Calculated properties

## reaction cyclo[C(CH3)CH2CH2CHCH]* → MeCpH* + H* on Al-terminated D023-ZrAl3(110), MeCpH: 1-methylcyclopentadiene
harmonic transition-state theory on RPBE//rev-vdW-DF2 results
200 °C forward rate constant, log10(k/s⁻¹): 0.8
300 °C forward rate constant, log10(k/s⁻¹): 3.0
400 °C forward rate constant, log10(k/s⁻¹): 4.5
log10 kb (s⁻¹ per site, unit coverages) at 300 °C: 5.6